First-principles data

MgNiGe2O6 (space group P21/c) by r2SCAN+U → distance to the next valence band of its spin 0.03 eV
CaY2Pd3Al3 (space group Amm2) by DFT-r2SCAN → elastic constant (C11) 116 GPa, elastic constant (C12) 85.8 GPa, elastic constant (C13) 85.5 GPa, elastic constant (C22) 115 GPa, elastic constant (C23) 60.1 GPa, elastic constant (C33) 118 GPa
PtCd2Ga (space group P63/mmc) by DFT-r2SCAN → interband ε2 (3 eV) 16, interband ε2 (5 eV) 5.2
KNaWF6 (space group P-31c) by r2SCAN+U → nearest neighbours (W–F) 1.98 Å, nearest neighbours (Na–F) 2.31 Å, nearest neighbours (K–F) 2.66 Å